When Ge4Zn2O4Br3Cl (P1) is calculated with HSE06 (remark: doubtful: it includes the strain energy of another functional's geometry), the mixing enthalpy with respect to C2/m Ge2ZnO2Cl2 and C2/m Ge2ZnO2Br2 is 0.645 meV atom⁻¹.
When the (010) surface of Ni5MgP2 (Immm) (6.4 Å film) is calculated with SevenNet-0 (machine-learned potential), the surface energy γ is 1.53 J/m2.
When the point defect Hg(Ag) (site 2 of 2) in Ag5LaF8 (I-4m2) (20% Hg) is calculated with HSE06, the calculated maximum bandgap in the neighbourhood of the Fermi energy is 2.739 eV and the calculated HOMO-LUMO gap is 0.000 eV.
When the point defect Ag(Au) (5-fold site) in Au3PdLa2Ge4 (P4mm) (1 in 12) is calculated with HSE06 (remark: doubtful: it includes the strain energy of another functional's geometry), the ΔE_sub is 0.74 eV.
When the point defect Mo(Rh) in L12 Rh3V (1 in 24) is calculated with WC (remark: doubtful: it includes the strain energy of another functional's geometry), the ΔE_sub is 0.63 eV.
We ran r2SCAN+D3(BJ) on Br2ICl (C2/m) and found that its hole conductivity effective mass (directional harmonic mean) is 1.313 m_0, its G_Hill is 5.35 GPa, its polycrystalline Young's modulus (Hill) is 13.84 GPa, its mixing enthalpy with respect to Cmcm BrCl and Cmcm BrI is -19.05 meV atom⁻¹ and its Poisson's ratio (Hill) is 0.294.
When the (010) surface of AlBa2 (C2/m) (6.8 Å film) is calculated with PET-MAD-S 1.6 (machine-learned potential), the surface energy γ is 0.37 J/m2.
We ran r²SCAN on the (101) surface of Hf2NiZnN (P4/nmm) (13.0 Å film) and found that its work function is 4.21 eV.
When LiCd2GaTe4 (I-42m) is calculated with DD-r2SCANH, the calculated E_g is 2.42 eV.
We ran r2SCAN+D3(BJ) on the point defect As(O) (6-fold site) in Cd2CaCs2O4 (C2/m) (1 in 12) and found that its total spin moment m_s of the cell is 1 μ_B and its largest single-site spin moment (m_max) is 0.438 μ_B.
When PbS (P63/mmc) is calculated with PBEsol, the formation energy per atom is -0.49 eV per atom. Experimentally, PbS (rocksalt, Fm-3m) has a formation enthalpy of -98.3 kJ/mol (300 K).
When rutile VO2 (P42/mnm) is calculated with LDA, the DOS near E_F (about ±0.4 eV) is 0.597 states/eV per atom, the degree of spin polarisation around E_F is 62.24 % and the largest single-site spin moment (m_max) is 0.965 μ_B.
When PtNiIr16 (C2/m) is calculated with r²SCAN, the Pt–neighbour distance averaged over the 12 closest atoms is 2.739 Å and the Ni–neighbour distance averaged over the 12 closest atoms is 2.709 Å.
When the (110) surface of AlCr (Imma) (3.7 Å film) is calculated with LDA, the DOS near E_F (about ±0.2 eV) is 0.837 states/eV per atom.
When Bi2PtNi (P-3m1) is calculated with N12, the DOS near E_F (about ±0.2 eV) is 0.566 states/eV per atom and the average Fermi velocity is 7.271 10⁵ m/s.
When the point defect Cu(i) (q = 0) in CuCa2SrF8 (P-1) (36-atom cell, from the pure elements) is calculated with r²SCAN, the defect formation enthalpy ΔH_f is 1.49 eV.
When the (11-20) surface of Ti2PBi (P63/mmc) (5.4 Å film) is calculated with r²SCAN, the work function is 4.37 eV.
We ran r²SCAN on the (110) surface of AlY (Pm-3m) (10.1 Å film) and found that its work function is 3.27 eV.
When the point defect Ag(Pd) (q = 0) in AgPdCa4 (P4/mmm) (24-atom cell, from the pure elements) is calculated with MACE-MPA-0 (machine-learned potential), the defect formation enthalpy ΔH_f is 0.98 eV.
When AlLiK2P2 (Ibam) is calculated with r2SCAN-L, the cell volume per atom is 22.6 Å^3/atom.
We ran SOGGA on the point defect P(N) in FeTi3N (Cmcm) (1 in 6) and found that its DOS near E_F (about ±0.4 eV) is 0.743 states/eV per atom.
We ran r2SCAN+rVV10 on the (0001) surface of ZrFe6Ge4 (R-3m) (19.7 Å film) (remark: not the ground state) and found that its work function is 5.20 eV.
When the point defect Br(I) in a sheet of MnCa2I6 (1 in 24) is calculated with PBEsol, the E_vac − E_CBM is 3.99 eV.
We ran HSE06 on the point defect Ge(Al) (next to 10 Al and 3 Co) in Al5Co2 (P63/mmc) (1 in 20) and found that its ΔE_sub is 0.76 eV.